WSeS [Cm], +2% biaxial strain in the (001) plane by GFN1-xTB (tight binding) -> atomic volume 18.4 Å3/atom